Relaxed structures from a DFT study of N on O's site at the threading mixed (a+c) dislocation in ZnO (P63mc)

They can include metastable forms and reference structures, such as a clean host or a free molecule. Learned potentials proposed many of the starting structures, and made any amorphous part.

The defect in the dipole's cell (NO335Zn336, net moment 1 μB), relaxed in r2SCAN:
672
Lattice="19.4025 -19.5811 2.2742 19.1206 19.5811 -3.3933 0 0 10.4225" pbc="T T T"
O 21.897 9.3 -1.96
O 17.099 12.109 -2.007
O 23.553 12.128 -1.988
O 20.345 12.107 -1.926
O 15.603 14.997 -1.946
Zn 28.362 7.483 -1.766
O 18.893 14.919 -1.82
O 22.132 14.93 -1.816
Zn 13.816 10.288 -1.655
Zn 26.731 10.25 -1.611
O 17.652 17.725 -1.608
O 20.869 17.717 -1.605
Zn 15.412 7.355 -1.512
Zn 15.462 13.077 -1.457
Zn 26.887 4.739 -1.366
Zn 25.156 7.485 -1.425
Zn 17.021 10.213 -1.423
Zn 23.515 10.262 -1.387
Zn 25.183 13.06 -1.403
Zn 18.694 7.418 -1.31
Zn 21.953 7.455 -1.28
Zn 20.279 10.23 -1.327
Zn 18.713 13.02 -1.297
Zn 21.959 13.043 -1.281
Zn 17.251 15.825 -1.177
Zn 20.518 4.663 -1.106
Zn 23.741 4.677 -1.148
Zn 20.515 15.827 -1.125
Zn 35.744 0.902 -0.979
Zn 32.541 1.285 -0.962
Zn 28.887 2.093 -1.038
Zn 25.756 1.909 -0.917
Zn 19.269 18.62 -0.892
Zn 30.668 -0.548 -0.777
Zn 19.36 1.902 -0.824
Zn 22.562 1.897 -0.838
O 32.909 4.772 -0.67
Zn 27.706 -0.851 -0.562
Zn 21.331 -0.892 -0.49
Zn 24.532 -0.893 -0.524
O 8.454 1.943 -0.516
O 11.654 1.888 -0.532
Zn 34.596 3.756 -0.438
O 7.222 4.709 -0.287
Zn 26.578 -3.673 -0.173
Zn 13.011 0.559 -0.217
O 31.716 -4.408 -0.109
O 10.553 4.628 -0.125
O 9.031 7.482 -0.081
Zn 29.877 -3.581 0.016
Zn 3.65 0.917 0.029
Zn 6.849 0.932 0.011
Zn 10.03 0.878 -0.001
O 29.874 4.772 0.023
O 10.695 10.326 0.062
Zn 28.379 -6.435 0.161
Zn 17.03 -3.745 0.151
Zn 5.588 3.734 0.245
O 12.307 7.392 0.172
O 28.266 7.533 0.199
Zn 8.836 3.716 0.307
O 13.867 10.312 0.341
Zn 31.578 3.992 0.425
O 13.958 4.408 0.354
Zn 7.366 6.544 0.437
O 26.662 10.297 0.357
Zn 31.623 -6.328 0.475
Zn 12.127 3.574 0.516
O 15.472 7.366 0.488
O 25.117 7.489 0.543
O 15.503 13.118 0.533
O 12.341 -4.734 0.639
O 26.852 4.712 0.6
Zn 10.596 6.472 0.605
Zn 29.939 6.631 0.621
O 17.054 10.235 0.566
O 23.481 10.287 0.587
O 25.121 13.116 0.571
Zn 15.579 -6.582 0.688
O 33.831 -1.73 0.674
O 18.719 7.408 0.677
O 21.949 7.447 0.696
O 20.279 10.246 0.653
O 18.719 13.058 0.686
O 21.931 13.085 0.696
O 10.74 -7.496 0.804
O 17.251 4.552 0.777
O 23.745 4.646 0.827
Zn 12.23 9.285 0.8
Zn 28.332 9.383 0.818
O 17.26 15.885 0.813
Zn 33.334 -3.647 0.884
O 28.963 1.975 0.934
O 20.534 4.622 0.88
Zn 13.825 6.329 0.939
O 20.489 15.883 0.859
Zn 14.045 -3.936 1.046
O 35.757 0.997 1.006
O 32.571 1.349 1.01
Zn 13.795 12.204 0.969
O 22.589 1.844 1.146
O 25.794 1.852 1.066
Zn 26.773 6.601 1.084
Zn 15.398 9.269 1.076
Zn 25.121 9.355 1.131
O 19.232 18.686 1.088
O 7.59 -7.47 1.189
Zn 12.421 -6.597 1.223
O 9.295 -4.691 1.213
O 30.615 -0.577 1.171
O 16.17 1.72 1.184
O 19.38 1.83 1.163
Zn 28.492 3.849 1.159
Zn 17.064 12.107 1.212
Zn 17.075 6.474 1.255
Zn 23.58 6.538 1.322
Zn 18.655 9.299 1.252
Zn 21.907 9.327 1.274
Zn 20.332 12.106 1.304
Zn 23.562 12.134 1.25
Zn 15.555 14.955 1.255
Zn 10.817 -9.348 1.404
O 27.724 -0.929 1.409
Zn 35.491 -0.927 1.407
Zn 15.583 3.626 1.357
Zn 20.346 6.524 1.374
Zn 18.868 14.89 1.403
Zn 22.116 14.91 1.416
O 6.198 -4.636 1.472
O 11.331 -1.95 1.517
O 21.351 -0.963 1.494
O 24.559 -0.957 1.457
Zn 25.369 3.738 1.47
O 34.526 3.88 1.518
O 14.927 -1.373 1.557
O 18.127 -1.022 1.56
Zn 32.496 -0.637 1.567
Zn 18.901 3.725 1.554
Zn 22.163 3.733 1.576
Zn 17.633 17.665 1.618
Zn 20.845 17.679 1.624
Zn 9.249 -6.576 1.706
O 8.165 -1.824 1.657
O 12.969 0.587 1.738
Zn 10.945 -3.839 1.765
O 23.358 -3.751 1.783
O 26.624 -3.746 1.822
O 4.96 -1.833 1.751
Zn 27.456 1 1.764
Zn 30.695 1.503 1.764
Zn 34.228 1.962 1.806
O 20.137 -3.759 1.864
Zn 17.826 0.905 1.926
Zn 21.001 0.945 1.894
Zn 24.216 0.951 1.852
O 20.136 -14.891 2.04
O 23.356 -14.882 1.961
O 21.905 -6.545 2.037
O 25.149 -6.534 2.011
O 29.955 -3.647 2.024
O 3.672 0.96 2.011
O 6.877 0.984 1.991
O 10.048 0.953 1.971
O 21.9 -12.114 2.118
O 25.149 -12.094 2.087
O 23.57 -9.324 2.105
O 26.835 -9.296 2.148
O 16.968 -3.882 2.111
Zn 7.821 -3.714 2.09
Zn 29.4 -1.723 2.149
Zn 14.853 0.635 2.107
O 20.342 -9.342 2.216
O 18.694 -6.592 2.232
O 28.422 -6.47 2.151
Zn 4.626 -3.721 2.231
Zn 22.972 -1.85 2.207
Zn 26.175 -1.84 2.193
O 5.611 3.782 2.23
Zn 19.845 -18.695 2.345
O 16.98 -14.831 2.251
O 18.692 -12.093 2.295
Zn 19.773 -1.858 2.273
Zn 13.052 -1.457 2.339
Zn 9.826 -0.972 2.345
O 31.385 3.683 2.27
O 8.878 3.783 2.297
Zn 16.589 -1.971 2.375
Zn 6.584 -0.92 2.429
O 7.388 6.583 2.42
Zn 21.767 -15.879 2.548
O 17.115 -9.331 2.492
O 31.676 -6.321 2.482
Zn 21.772 -4.643 2.528
Zn 24.991 -4.625 2.498
Zn 3.359 -0.937 2.478
O 12.21 3.677 2.52
O 15.485 -12.078 2.633
Zn 28.282 -4.542 2.618
Zn 33.058 4.646 2.59
O 10.638 6.509 2.594
O 29.856 6.532 2.588
Zn 18.583 -15.903 2.672
Zn 23.537 -13.055 2.682
Zn 25.203 -10.231 2.738
Zn 23.54 -7.44 2.68
Zn 26.78 -7.4 2.721
O 15.489 -6.546 2.653
Zn 18.634 -4.692 2.711
Zn 11.732 1.743 2.686
Zn 2.072 1.854 2.735
Zn 5.28 1.884 2.705
Zn 8.49 1.876 2.715
Zn 20.325 -13.077 2.781
Zn 21.983 -10.265 2.779
Zn 28.441 -10.222 2.841
Zn 20.352 -7.47 2.799
O 12.274 9.29 2.796
O 28.26 9.32 2.785
O 13.918 -9.308 2.911
Zn 30.029 -7.35 2.925
O 13.846 -3.668 2.898
O 33.39 -3.573 2.897
Zn 7.238 4.679 2.938
O 13.879 6.328 2.943
Zn 17.153 -13.041 3.035
Zn 18.782 -10.256 2.971
O 13.849 12.205 2.97
O 12.311 -12.05 3.113
Zn 17.166 -7.469 3.094
Zn 31.572 -4.399 3.056
O 28.36 3.708 3.127
Zn 10.535 4.585 3.086
O 26.698 6.523 3.053
Zn 9.007 7.478 3.138
O 15.438 9.252 3.072
O 25.079 9.317 3.101
O 12.331 -6.507 3.192
Zn 15.505 -4.657 3.2
O 17.11 6.434 3.245
O 18.672 9.281 3.237
O 17.093 12.114 3.204
O 23.552 12.129 3.223
Zn 15.594 -10.245 3.32
Zn 30.052 4.701 3.27
O 23.538 6.481 3.297
O 21.896 9.301 3.251
Zn 10.652 10.335 3.278
O 20.342 12.109 3.285
O 15.58 15.006 3.258
O 10.731 -9.281 3.372
O 35.456 -0.86 3.385
O 15.646 3.548 3.364
O 25.291 3.652 3.445
O 20.34 6.479 3.355
Zn 12.242 7.382 3.38
Zn 28.363 7.484 3.445
O 18.883 14.921 3.391
O 22.129 14.931 3.395
Zn 13.993 -12.991 3.478
O 32.424 -0.588 3.529
O 18.907 3.657 3.544
Zn 13.843 4.406 3.534
Zn 14.004 -7.466 3.558
O 22.126 3.661 3.558
Zn 26.731 10.25 3.6
Zn 13.814 10.296 3.555
O 17.645 17.725 3.603
O 20.865 17.717 3.606
O 9.163 -6.501 3.674
O 10.804 -3.702 3.729
O 30.611 1.357 3.733
Zn 15.411 7.358 3.699
Zn 12.408 -10.214 3.773
O 24.145 0.863 3.834
O 27.362 0.907 3.752
O 34.227 2.091 3.781
Zn 26.886 4.743 3.844
Zn 25.155 7.486 3.786
Zn 17.019 10.217 3.788
Zn 23.514 10.263 3.824
Zn 15.455 13.083 3.754
Zn 25.182 13.06 3.809
Zn 12.51 -4.674 3.889
Zn 33.81 -1.855 3.885
O 17.784 0.832 3.904
O 20.952 0.865 3.874
Zn 18.693 7.42 3.901
Zn 21.952 7.456 3.931
Zn 20.278 10.231 3.884
Zn 18.71 13.021 3.914
Zn 21.957 13.043 3.93
Zn 17.212 4.605 3.985
Zn 17.238 15.826 4.032
Zn 10.838 -7.449 4.05
O 7.732 -3.633 4.062
O 29.311 -1.849 4.138
O 14.774 0.58 4.067
Zn 20.517 4.664 4.105
Zn 23.739 4.679 4.063
Zn 20.509 15.826 4.086
O 4.57 -3.657 4.209
O 22.921 -1.923 4.186
O 26.129 -1.919 4.174
Zn 35.743 0.901 4.231
Zn 32.541 1.294 4.243
Zn 28.882 2.099 4.168
O 19.858 -18.639 4.328
O 19.719 -1.933 4.252
O 12.965 -1.321 4.303
O 9.735 -0.88 4.332
Zn 25.753 1.914 4.293
Zn 19.264 18.619 4.319
Zn 7.631 -7.454 4.434
O 16.589 -2.099 4.352
O 6.512 -0.845 4.41
Zn 30.657 -0.512 4.446
Zn 16.154 1.855 4.394
Zn 19.359 1.902 4.388
Zn 22.56 1.898 4.374
O 21.775 -15.832 4.528
Zn 9.328 -4.717 4.46
O 21.712 -4.689 4.503
O 24.964 -4.666 4.481
O 3.307 -0.872 4.458
O 32.909 4.769 4.544
O 18.569 -15.836 4.648
O 28.304 -4.576 4.621
O 23.539 -13.019 4.66
O 25.208 -10.212 4.719
O 23.517 -7.449 4.657
O 26.797 -7.403 4.708
O 18.537 -4.754 4.678
Zn 6.193 -4.654 4.712
Zn 21.331 -0.892 4.721
Zn 24.529 -0.892 4.688
Zn 27.689 -0.827 4.663
O 2.024 1.91 4.713
O 5.237 1.94 4.684
O 8.454 1.943 4.695
O 11.654 1.888 4.679
O 20.304 -13.038 4.756
O 21.958 -10.247 4.753
O 28.472 -10.205 4.83
O 20.291 -7.484 4.768
Zn 11.251 -2.072 4.758
Zn 14.895 -1.296 4.789
Zn 18.111 -0.912 4.782
Zn 34.597 3.754 4.775
O 18.729 -10.247 4.94
O 30.084 -7.35 4.926
Zn 8.128 -1.875 4.888
O 7.222 4.709 4.925
O 17.101 -13 5
Zn 23.338 -3.686 5.01
Zn 26.58 -3.667 5.048
Zn 4.932 -1.869 4.982
Zn 13.011 0.559 4.994
Zn 18.28 -17.738 5.094
O 17.073 -7.507 5.061
O 31.652 -4.383 5.098
Zn 20.14 -3.679 5.096
O 10.553 4.628 5.086
O 9.031 7.482 5.13
Zn 23.396 -14.912 5.193
Zn 25.135 -6.482 5.242
O 15.348 -4.77 5.154
Zn 3.65 0.916 5.24
Zn 6.849 0.932 5.222
Zn 10.029 0.878 5.21
O 29.879 4.771 5.234
Zn 20.2 -14.93 5.28
Zn 25.157 -12.094 5.316
O 15.51 -10.268 5.286
Zn 23.581 -9.296 5.339
Zn 21.915 -6.491 5.273
Zn 29.847 -3.475 5.258
O 10.697 10.326 5.275
O 13.893 -13.043 5.442
Zn 21.939 -12.118 5.356
Zn 26.819 -9.269 5.373
Zn 28.384 -6.417 5.371
Zn 17.031 -3.745 5.362
O 12.308 7.391 5.383
O 28.267 7.532 5.411
Zn 17.076 -14.893 5.497
Zn 18.763 -12.111 5.539
Zn 20.382 -9.317 5.457
O 13.896 -7.517 5.523
Zn 18.735 -6.537 5.476
Zn 5.588 3.734 5.456
Zn 8.836 3.716 5.518
Zn 31.58 3.982 5.636
O 13.958 4.408 5.565
Zn 7.366 6.544 5.648
O 13.871 10.309 5.551
O 26.662 10.296 5.569
O 12.318 -10.266 5.738
Zn 17.185 -9.343 5.736
Zn 31.612 -6.318 5.695
Zn 12.127 3.574 5.727
O 15.472 7.364 5.698
O 15.513 13.112 5.743
O 26.85 4.714 5.81
Zn 10.596 6.472 5.816
Zn 29.941 6.63 5.831
O 25.117 7.49 5.754
O 17.057 10.232 5.776
O 23.482 10.287 5.798
O 25.123 13.116 5.782
Zn 15.578 -12.13 5.878
Zn 15.58 -6.581 5.899
O 12.342 -4.734 5.851
O 33.818 -1.723 5.885
O 18.72 7.406 5.887
O 21.949 7.447 5.907
O 20.281 10.245 5.863
O 18.723 13.056 5.897
O 21.933 13.084 5.907
O 10.741 -7.495 6.015
O 17.251 4.551 5.988
O 23.744 4.646 6.038
Zn 12.233 9.285 6.01
Zn 28.333 9.383 6.029
O 17.274 15.885 6.021
Zn 33.315 -3.636 6.107
O 28.959 1.983 6.14
O 20.534 4.621 6.091
O 20.495 15.884 6.069
Zn 14.006 -9.357 6.156
O 35.757 0.997 6.217
O 32.575 1.373 6.214
Zn 13.825 6.329 6.15
Zn 13.804 12.201 6.181
Zn 14.045 -3.936 6.257
O 25.792 1.854 6.277
Zn 26.773 6.603 6.296
Zn 15.4 9.267 6.287
Zn 25.122 9.355 6.342
O 19.236 18.687 6.299
Zn 12.419 -12.112 6.358
O 7.589 -7.47 6.4
Zn 12.421 -6.597 6.434
O 9.295 -4.69 6.424
O 30.614 -0.511 6.396
O 16.17 1.72 6.396
O 19.38 1.829 6.374
O 22.589 1.843 6.358
Zn 28.491 3.855 6.369
Zn 17.071 12.102 6.424
Zn 17.076 6.473 6.466
Zn 23.58 6.538 6.533
Zn 18.657 9.297 6.464
Zn 21.908 9.326 6.486
Zn 20.336 12.104 6.515
Zn 23.564 12.133 6.462
Zn 15.577 14.946 6.473
Zn 10.817 -9.348 6.616
O 27.712 -0.914 6.634
Zn 35.485 -0.927 6.618
Zn 15.583 3.626 6.569
Zn 20.346 6.523 6.586
Zn 18.877 14.888 6.614
Zn 22.119 14.909 6.627
O 6.196 -4.635 6.684
O 11.331 -1.95 6.728
O 21.35 -0.964 6.705
O 24.559 -0.96 6.669
Zn 25.368 3.74 6.683
O 34.527 3.884 6.731
O 14.927 -1.373 6.768
O 18.127 -1.022 6.771
Zn 32.494 -0.617 6.778
Zn 18.901 3.725 6.765
Zn 22.162 3.733 6.788
Zn 17.638 17.664 6.829
Zn 20.847 17.679 6.835
Zn 9.249 -6.576 6.917
O 8.164 -1.824 6.869
O 12.969 0.587 6.949
Zn 10.944 -3.839 6.976
O 23.358 -3.753 6.994
O 26.624 -3.758 7.037
O 4.959 -1.833 6.963
Zn 27.456 1.015 6.984
Zn 30.697 1.53 6.989
Zn 34.233 1.966 7.021
O 18.228 -17.67 7.07
O 20.137 -3.76 7.075
Zn 17.826 0.905 7.138
Zn 21.001 0.944 7.106
Zn 24.217 0.948 7.063
O 23.356 -14.882 7.172
O 21.904 -6.546 7.248
O 25.146 -6.539 7.222
O 3.671 0.96 7.222
O 6.877 0.983 7.202
O 10.048 0.953 7.182
O 20.135 -14.891 7.252
O 21.9 -12.115 7.329
O 25.148 -12.096 7.297
O 23.569 -9.326 7.316
O 16.968 -3.882 7.323
Zn 7.82 -3.714 7.301
N 30.004 -3.642 7.299
Zn 29.403 -1.701 7.316
Zn 14.853 0.634 7.318
O 20.341 -9.342 7.427
O 26.832 -9.301 7.357
O 18.693 -6.592 7.443
O 28.417 -6.489 7.359
Zn 4.623 -3.721 7.442
Zn 22.971 -1.852 7.418
Zn 26.173 -1.852 7.405
O 5.611 3.781 7.441
O 16.979 -14.831 7.462
O 18.691 -12.094 7.506
Zn 19.772 -1.858 7.485
O 31.379 3.678 7.484
O 8.878 3.782 7.508
Zn 19.844 -18.695 7.557
Zn 16.588 -1.971 7.586
Zn 13.052 -1.457 7.551
Zn 9.826 -0.973 7.556
Zn 6.583 -0.92 7.64
O 7.388 6.581 7.631
O 17.114 -9.332 7.703
O 31.693 -6.327 7.696
Zn 21.771 -4.644 7.739
Zn 24.993 -4.63 7.71
Zn 3.357 -0.937 7.689
O 12.21 3.676 7.731
Zn 21.767 -15.879 7.759
O 15.485 -12.078 7.844
Zn 28.326 -4.55 7.822
Zn 33.055 4.645 7.8
O 10.638 6.507 7.805
O 29.855 6.531 7.799
Zn 18.582 -15.904 7.883
Zn 23.537 -13.056 7.893
Zn 25.202 -10.233 7.949
Zn 23.537 -7.442 7.892
Zn 26.776 -7.405 7.933
O 15.489 -6.546 7.864
Zn 18.634 -4.693 7.922
Zn 11.731 1.742 7.897
Zn 2.072 1.853 7.947
Zn 5.279 1.884 7.916
Zn 8.49 1.875 7.926
Zn 20.324 -13.078 7.993
Zn 21.982 -10.266 7.99
Zn 20.351 -7.471 8.011
O 12.275 9.286 8.007
O 28.26 9.319 7.996
Zn 28.441 -10.22 8.051
O 13.918 -9.308 8.122
Zn 30.038 -7.345 8.133
O 13.846 -3.667 8.109
O 33.435 -3.575 8.11
Zn 7.238 4.678 8.149
Zn 17.153 -13.042 8.246
Zn 18.782 -10.256 8.182
O 13.88 6.326 8.154
O 13.859 12.193 8.184
O 12.312 -12.05 8.324
Zn 17.165 -7.469 8.306
Zn 31.598 -4.376 8.281
O 28.359 3.701 8.34
Zn 10.535 4.584 8.297
O 26.699 6.52 8.265
Zn 9.007 7.476 8.348
O 15.442 9.248 8.283
O 25.08 9.316 8.312
O 12.331 -6.507 8.403
Zn 15.505 -4.657 8.411
O 18.674 9.279 8.448
Zn 15.594 -10.246 8.532
Zn 30.047 4.702 8.482
O 17.111 6.432 8.457
O 23.539 6.48 8.508
Zn 10.654 10.332 8.486
O 10.732 -9.281 8.583
O 35.465 -0.857 8.595
O 15.647 3.547 8.576
O 20.342 6.478 8.566
Zn 12.242 7.379 8.591
Zn 13.992 -12.992 8.69
O 32.436 -0.593 8.74
O 25.293 3.648 8.657
Zn 13.843 4.405 8.745
Zn 14.004 -7.466 8.77
O 18.908 3.657 8.755
O 22.127 3.66 8.769
O 9.163 -6.501 8.885
O 10.805 -3.702 8.941
Zn 12.408 -10.214 8.984
O 24.147 0.862 9.045
O 27.368 0.898 8.972
O 30.612 1.34 8.958
O 34.224 2.089 8.996
Zn 12.51 -4.674 9.1
Zn 33.824 -1.861 9.094
O 17.784 0.832 9.115
O 20.953 0.865 9.086
Zn 17.213 4.604 9.197
Zn 10.839 -7.449 9.261
O 7.733 -3.633 9.273
O 29.327 -1.893 9.303
O 14.774 0.58 9.278
O 4.572 -3.657 9.419
O 22.922 -1.922 9.398
O 26.13 -1.923 9.386
O 19.857 -18.64 9.539
O 19.72 -1.933 9.463
O 12.965 -1.321 9.515
O 9.735 -0.88 9.543
Zn 7.632 -7.455 9.646
O 16.589 -2.099 9.563
O 6.513 -0.845 9.621
Zn 16.154 1.855 9.605
O 21.775 -15.833 9.739
Zn 9.329 -4.717 9.672
O 21.71 -4.69 9.714
O 24.957 -4.67 9.694
O 3.309 -0.872 9.669
O 28.282 -4.602 9.84
O 18.569 -15.836 9.859
O 23.538 -13.021 9.871
O 25.205 -10.216 9.93
O 23.514 -7.451 9.869
O 26.791 -7.414 9.921
O 18.536 -4.754 9.889
Zn 6.195 -4.655 9.923
O 2.025 1.911 9.925
O 5.237 1.94 9.896
O 20.303 -13.039 9.967
O 21.957 -10.249 9.964
O 28.472 -10.208 10.041
O 20.29 -7.484 9.98
Zn 11.251 -2.072 9.969
Zn 14.895 -1.296 10.001
Zn 18.111 -0.912 9.993
O 30.087 -7.353 10.137
Zn 8.128 -1.875 10.099
O 17.101 -12.999 10.211
O 18.728 -10.247 10.151
Zn 23.335 -3.686 10.221
Zn 4.933 -1.869 10.193
Zn 18.28 -17.738 10.305
O 17.073 -7.507 10.273
Zn 20.139 -3.679 10.308
Zn 23.395 -14.914 10.405
O 15.348 -4.771 10.365
Zn 20.2 -14.931 10.491
Zn 25.156 -12.097 10.528
O 15.51 -10.269 10.498
Zn 21.914 -6.492 10.484
Zn 25.133 -6.485 10.453
Zn 21.938 -12.119 10.568
Zn 23.58 -9.298 10.551
Zn 26.816 -9.278 10.585
Zn 17.078 -14.891 10.709
O 13.891 -13.044 10.653
Zn 20.381 -9.318 10.669
O 13.896 -7.517 10.734
Zn 18.734 -6.537 10.687
Zn 18.763 -12.11 10.75
O 12.318 -10.267 10.95
Zn 17.184 -9.343 10.947
Zn 15.577 -12.131 11.089
Zn 14.005 -9.357 11.368
Zn 12.417 -12.112 11.57
O 18.229 -17.669 12.281
